Calculated properties

* rhombohedral Sr$_{4}$IrO$_{6}$ (#167), O-site Br (Br$_{\mathrm{O}}$), substituted fraction x = 1/24: LDA cell spin magnetic moment 3 Bohr magnetons, largest local spin magnetic moment μ$_{spin}$ 0.546 Bohr magnetons
* monoclinic HfSbSe$_{4}$ (#12), nanosheet, 2 layers thick: r2SCAN+D3(BJ) energy of cleavage 0.34 J m⁻²
* tetragonal Hf$_{3}$In$_{4}$(100) surface (#127), 15.2 Å thick film: LDA (remark: doubtful: it includes the strain energy of another functional's geometry) E$_{surf}$ 1.58 J m⁻²
* rhombohedral ScGe$_{2}$BiTe$_{5}$ (#160), Ge-site Al (Al$_{\mathrm{Ge}}$) (site 1 of 2), 25% Al-doped: r2SCAN+rVV10 lattice constant a 4.162 angstrom, c-axis length 54.02 angstrom, mean dopant–neighbour distance over the 3 closest atoms 2.734 angstrom, volume change per atom -1.332 %
* chalcopyrite copper gallium telluride, Ga-site Al (Al$_{\mathrm{Ga}}$), substituted fraction x = 1/10: r2SCAN lattice constant a 6.033 angstrom, c-axis length 12.02 angstrom, mean dopant–neighbour distance over the 4 closest atoms 2.641 angstrom, volume change per atom 0.051 %
* B2CS (I-42d), (110) surface, 5.8 Å film: HSE06 theoretical E$_{gap}$ 1.82 eV
* Y3BiTe2 (C2/m), (100) surface, 12.3 Å film: PET-OMat-S (machine-learned potential) E$_{surf}$ 0.30 J m⁻²
* hexagonal FePtNi$_{6}$ (#187): r2SCAN (remark: doubtful: it includes the strain energy of another functional's geometry) ΔH$_{f}$ -0.06 eV/atom